Calculated properties

Task: estimate the PBEsol result for Ag grain-boundary diffusion in fcc Rh along the Σ5 (310)[001] symmetric tilt boundary (remark: the same calculation in r2SCAN missed its lab check).
Answer: relative stability of substitutional Ag (energy above the lowest-energy Ag state there) 0.00 eV, energy difference between the substitutional Ag–vacancy pair on Rh sites and the most stable state of Ag there 1.25 eV and energy penalty for Ag as an interstitial or interstitialcy relative to its most stable state there 1.10 eV